Computed values

Task: estimate the rev-vdW-DF2 result for a RhNb4(10-11) slab [R-3m] (film thickness 11.4 Å).
Answer: density of states within about 0.2 eV of the Fermi energy 1.035 states/eV per atom

Q: What does r2SCAN give for Co3NiCu2 [P-6m2]?
A: The density of states within about 0.2 eV of the Fermi energy is 0.813 states/eV per atom, the spin polarization around the Fermi energy is -62.25 % and the maximum site-projected spin moment is 1.902 Bohr magnetons.

Q: What does PBEsol give for a CaC6(10-10) slab [R-3m] (film thickness 6.2 Å) (remark: doubtful)?
A: The density of states within about 0.2 eV of the Fermi energy is 0.266 states/eV per atom.

Q: What does PBEsol give for a slab model of the (101) surface of PtIr2Ti3 (thickness ≈ 11 Å, indexed as {301} in the underlying tetragonal cell, Rh substituted for the outermost Ir)?
A: The density of states within about 0.2 eV of the Fermi energy is 1.018 states/eV per atom.

Q: What does PBEsol give for the (100) surface of VMoRu [P4/nmm] (12.1 Å film)?
A: The density of states within about 0.2 eV of the Fermi energy is 0.935 states/eV per atom.

Q: What does r2SCAN give for the (100) surface of CaMgIn [P4/nmm] (4.4 Å film)?
A: The density of states within about 0.2 eV of the Fermi energy is 0.713 states/eV per atom.

Task: estimate the r²SCAN-L result for Rh4WMg3 [I4/mmm].
Answer: density of states within about 0.2 eV of the Fermi energy 0.298 states/eV per atom

Task: estimate the HSE06 result for a Sc2YN(11-20) slab [R-3m] (film thickness 4.9 Å).
Answer: density of states within about 0.2 eV of the Fermi energy 0.663 states/eV per atom